First-principles data

1. ZrSnS4 (P21): PET-OMAD-S (machine-learned potential) bulk modulus K 73 GPa
2. NaAcPb2S4 (I4/mmm), (100) surface, 14.8 Å film: BEEF-vdW CBM depth below vacuum 3.35 eV
3. RhAu4 (I4/m): PET-OMat-S (machine-learned potential) volume 17.1 Å^3/atom
4. In2BiTe (Cmcm): PET-OMat-S (machine-learned potential) volume 34.4 Å^3/atom